Calculated properties

crystal & space group & system & functional & remark & hole mass (harmonic mean over directions) [m_e] \\
\hline
KHV2O6 & R3 & - & PW91 & doubtful & 4.281 \\
monoclinic Si$_3$CO$_8$ & C2, #5 & - & PBE & - & 2.256 \\
trigonal YGa$_2$N$_3$ (yttrium gallium nitride) & P3m1, #156 & - & LDA & - & 0.978 \\
tetragonal BiSH & P4/nmm, #129 & - & revPBE & - & 0.507 \\
tetragonal Zn$_4$GeSiO$_8$ & I$\bar{4}$, #82 & uniaxially strained by -1% along [110] & PBEsol+D3 & doubtful & 3.323 \\
InGa3Se2S2 & P3m1 & - & PBE+D3(BJ) & - & 0.251 \\
monoclinic TaNb$_2$VO$_{10}$ (tantalum niobium vanadium oxide) & Pm, #6 & at 6 gigapascals & PBE+U & - & 2.186 \\
YNbO4 & I-4m2 & - & r2SCAN & - & 2.857 \\